compound	space group	case	method	remark	result
CaLaGa₃OS₆	P2₁, No. 4	-	r2SCAN	-	peak electromechanical coupling k² of the shear thickness mode 0.7 %; largest effective e31 of a substrate-clamped film 0.23 C/m²; highest piezoelectric harvester figure of merit 0.56 GPa
La₃InO₆	Cmc2₁, No. 36	p-type conduction	HSE06 with spin–orbit coupling	-	absolute Seebeck coefficient S(T = 600 K) at doping level N = 1e+18 cm⁻³ 762 μV/K; absolute Seebeck coefficient S(T = 600 K) at doping level N = 1e+19 cm⁻³ 563 μV/K; absolute Seebeck coefficient S(T = 600 K) at doping level N = 1e+20 cm⁻³ 366 μV/K; absolute Seebeck coefficient S(T = 600 K) at doping level N = 1e+21 cm⁻³ 176 μV/K
Ca₃Al₂P₄	C2/c, No. 15	p-type conduction	r²SCAN with spin–orbit coupling	-	peak relaxation-time-normalized power factor at 300 K 3.4 ×10¹⁰ W/(m K² s); peak relaxation-time-normalized power factor at 600 K 8.8 ×10¹⁰ W/(m K² s); peak relaxation-time-normalized power factor at 900 K 15 ×10¹⁰ W/(m K² s)
Gd₂MoO₆	I4₁/acd, No. 142	temperature: 600 K	r2SCAN	-	cutoff frequency for 50% of the phonon heat transport 138 cm⁻¹; cutoff frequency for 90% of the phonon heat transport 528 cm⁻¹
SrScO(AsO4)	C2/c	at 300 K	r2SCAN	-	frequency below which phonons contribute 50% of κL in 100 nm grains 94 cm⁻¹; frequency below which phonons contribute 90% of κL in 100 nm grains 558 cm⁻¹
SrMn7O12	Im-3	-	r²SCAN+U	may be too low, without LO-TO splitting	maximum phonon frequency 584 cm⁻¹
ZrMoGe	Pnma, No. 62	-	r2SCAN	-	electrical resistivity along the a axis at 300 K 33 uOhm cm; b-axis resistivity at 300 K 54 uOhm cm; c-axis resistivity at 300 K 38 uOhm cm
CaGa₂Te₄	I422, No. 97	-	r²SCAN+rVV10 and r²SCAN	signs depend on the cell's orientation	piezoelectric constant e14 -0.03 C/m²
TiVO₃	R3c, No. 161	temperature: 600 K	r²SCAN+U	-	cutoff frequency for 50% of the phonon heat transport 110 cm⁻¹; cutoff frequency for 90% of the phonon heat transport 247 cm⁻¹
YbAg	Pm-3m	-	r2SCAN	-	differential Raman cross section per unit volume of the strongest line 0 ×10⁻⁹ per cm per sr; total Raman scattering efficiency 0 ×10⁻⁹ per cm per sr
ordered Cd₀.₅Zn₀.₅Se	I4̄2d, No. 122	temperature: 300 K	r²SCAN+rVV10	-	median phonon MFP for thermal transport 140 nm; median speed of heat-carrying phonons 2.0 km s⁻¹; median lifetime of heat-carrying phonons 72 ps
LiNdGeO₄	Pbcn, No. 60	-	r2SCAN	-	specific heat at constant volume at 298 K 0.455 J/g·K
L21 Rh₂MnAl	-	-	r2SCAN	-	1D u_rms(Rh) at 0 K 0.033 angstrom; 1D u_rms(Mn) at 0 K 0.039 angstrom; 1D u_rms(Al) at 0 K 0.048 angstrom
rubidium cadmium bromide (RbCdBr₃)	Pnma, No. 62	-	r²SCAN+rVV10	-	specific heat at constant volume at 298 K 0.280 J/g·K
LuVO₃	Pnma, No. 62	-	r²SCAN+U	-	magnetization M 0.40 Bohr magnetons per atom
β2-Na₂ThF₆	-	-	r2SCAN	-	largest linear electro-optic coefficient 0.87 pm/V; (n³r)_max 2.91 pm/V; maximum electro-optic figure of merit n³r/ε (ε along the field) 0.45 pm/V
Ba₃ZnRu₂O₉	P3̄m1, No. 164	temperature: 300 K	r2SCAN	-	cutoff frequency for 50% of the phonon heat transport 69 cm⁻¹; cutoff frequency for 90% of the phonon heat transport 212 cm⁻¹
ordered Mg₀.₅Hg₀.₅Se	Pmn2₁, No. 31	-	r²SCAN with spin–orbit coupling	The undoped crystal's own electrons and holes change the coefficient by 10 μV/K or more up to 10¹⁸ per cm³ at 900 K, and the second set's often at heavier doping and lower temperature too. Those values hang on the gap, and on giving electrons and holes the same relaxation time. r2SCAN usually makes a gap too narrow. HSE06 gives these bands a gap of 1.28 eV	thermopower S (undoped, a direction, 600 K) -321 μV/K; thermopower S (undoped, a direction, 900 K) -256 μV/K; Sb (undoped, 600 K) -693 μV/K; Sb (undoped, 900 K) -487 μV/K; intrinsic Seebeck coefficient along the c axis at 600 K -566 μV/K; intrinsic Seebeck coefficient along the c axis at 900 K -370 μV/K
Cu2InAlSe3S	P1	-	HSE06	-	optical dielectric constant 6.85; index of refraction 2.62; birefringence Δn 0.030; R (below Eg) 0.200; αe 28.0 Å³ per formula unit
BiGeSbO6	P-31c	-	r2SCAN	-	theoretical bandgap 3.02 eV
Mn₂HfTe₄	C2/m, No. 12	-	r²SCAN+rVV10	-	averaged Mn self-IFC 60 N/m; averaged Hf self-IFC 116 N/m; averaged Te self-IFC 95 N/m
pyrochlore Nd₂Pt₂O₇	-	p-type conduction	r²SCAN with spin–orbit coupling	The undoped crystal's own electrons and holes change the coefficient by 10 μV/K or more up to 10¹⁸ per cm³ at 900 K, and the second set's often at heavier doping and lower temperature too. Those values hang on the gap, and on giving electrons and holes the same relaxation time. r2SCAN usually makes a gap too narrow. In the DFT code and without spin-orbit coupling, HSE06 gives these bands a gap of 2.67 eV; The holes are so heavy that they may hop rather than move in bands, which the calculation assumes	peak relaxation-time-normalized power factor at 300 K 13 ×10¹⁰ W/(m K² s); peak relaxation-time-normalized power factor at 600 K 18 ×10¹⁰ W/(m K² s); peak relaxation-time-normalized power factor at 900 K 20 ×10¹⁰ W/(m K² s)
IrAuSn₂	P3̄m1, No. 164	-	r2SCAN	-	Drude plasma frequency in the a direction 7.4 eV; ωp (E ∥ c) 4.4 eV
thallium chromate (Tl₂CrO₄)	C2/m, No. 12	-	r2SCAN	-	thallium phonon band centre 45 cm⁻¹; chromium phonon band centre 432 cm⁻¹; oxygen phonon band centre 392 cm⁻¹